We ran B2GP-PLYP-D3(BJ)//ωB97X-D3(BJ) on the gas-phase dissociative ionization e⁻ + FeI2(CO)2 → FeI(CO)2 + I⁺ + 2 e⁻ (remark: not checked against measurements; includes a large, rough spin-orbit shift; a ground state's spin is unsure) and found that its 0 K thermochemical threshold energy is 12.24 eV.
When an F atom (bonded to C; F-C 1.35 Å; one of 2 alike) of intact adsorbed hexafluorobutadiene on adsorbate-free Ru(0001) (adsorbate coverage of 0.99 per nm²) is calculated with PBEsol ΔSCF on r2SCAN+rVV10 geometries (remark: its lab check passed, but had no case like this), the F 1s core-level binding energy relative to EF (calibrated against one experimental peak) is 685.99 eV.